Calculated properties

Task: estimate the DFT-r2SCAN result for MgIrO3 (space group R-3).
Answer: largest atomic moment 0.53 μB, magnetisation 0.22 T, size of the spin polarisation at Fermi level 100 % and lead of parallel spins over the best other order 7.8 meV per magnetic atom